Computed values

| formula | symmetry | case | method | DOS within ~0.4 eV of EF [states/eV per atom] |
|---|---|---|---|---|
| Pt₂Te₃ | C2/m, No. 12 | Ga_{Pt} center (next to 3 Pt and 3 Te), substituted fraction x = 1/12 | DFT (PBEsol) | 0.377 |